First-principles data

non-crystalline HfO2 with 6.7 surface OH groups per square nanometer, reaction C4H10N* + H* → BuNH2 at a full inhibitor layer of butylamine (bound by BuNH2 + OH* → C4H10N* + H2O; 4.2 per nm²), surface cell area 1.19 nm²; transition-state theory on rev-vdW-DF2//r2SCAN+rVV10 (remark: r2SCAN+rVV10 missed its lab check on layers' densities and losses; one patch of a glass that a learned potential made); Ea(forward, 250 °C) in the Arrhenius rate law: 0.57 eV; log10(kf/s⁻¹) at 250 °C: 7.1; log10 of the backward rate constant (s⁻¹) at 250 °C: 8.9; activation energy from the local Arrhenius slope for gaseous product desorption at 250 °C: 0.69 eV; log10 k in s⁻¹ for the product desorption step at 250 °C: 11.4
non-crystalline SiO2 with 4.1 surface OH groups per square nanometer, reaction C4H10O3P* + H* → BuPO3H2 at a full inhibitor layer of butylphosphonic acid (bound by BuPO3H2 + OH* → PC4H10O3* + H2O; 3.4 per nm²), surface cell area 1.45 nm²; transition-state theory on optB88-vdW//r2SCAN+rVV10 (remark: r2SCAN+rVV10 missed its lab check on layers' densities and losses; one patch of a glass that a learned potential made; the slab has a lower form); Ea(forward, 250 °C) in the Arrhenius rate law: 2.04 eV; log10(kf/s⁻¹) at 250 °C: -6.0
non-crystalline Al2O3 with 7.2 surface OH groups per square nanometer, reaction C6H5O* + H* → phenol at a full inhibitor layer of phenol (bound by phenol + OH* → C6H5O* + H2O; 3.6 per nm²), surface cell area 1.11 nm²; transition-state theory on ωB97M-V//r2SCAN+rVV10 (remark: r2SCAN+rVV10 missed its lab check on layers' densities and losses; one patch of a glass that a learned potential made; the slab has a lower form); Ea(forward, 250 °C) in the Arrhenius rate law: 0.48 eV; log10(kf/s⁻¹) at 250 °C: 7.9; log10 of the backward rate constant (s⁻¹) at 250 °C: 10.6; activation energy from the local Arrhenius slope for gaseous product desorption at 250 °C: 0.88 eV; log10 k in s⁻¹ for the product desorption step at 250 °C: 9.2